Simulation summary

With r2SCAN meta-GGA, we obtain for the (100) facet of ScRhAu2 in I-4m2, tetragonal (4.0 Å slab) a mean distance to the nearest neighbour of 2.666 Å, a distance between the film's outermost nuclei of 3.563 Å and a shortest distance between two atoms of 2.622 Å.
With r2SCAN meta-GGA, we obtain for the (110) facet of CuGeP2 in I-42d, tetragonal (3.7 Å slab) a mean distance to the nearest neighbour of 2.208 Å, a distance between the film's outermost nuclei of 2.278 Å and a shortest distance between two atoms of 2.186 Å.